Calculated properties

| crystal | case | method | remark | energy of adsorption (negative = exothermic) [eV] |
|---|---|---|---|---|
| Si2H6 on NiSi(111) with mixed Ni/Si termination and an iPr-amd precoverage of 1.3 per nm² | 1.54 nm² cell, iPr-amd: N,N'-diisopropylacetamidinate | optB88-vdW//rev-vdW-DF2 | the same calculation in rev-vdW-DF2 missed its lab check on clean surfaces; an adsorbed state may be short-lived | -0.59 |
| atomic I adsorbed on Ir(111) precovered with 1.9 (MeCp) per nm² | 1.61 nm² cell | rev-vdW-DF2 | this method missed its lab check on clean surfaces | -2.92 |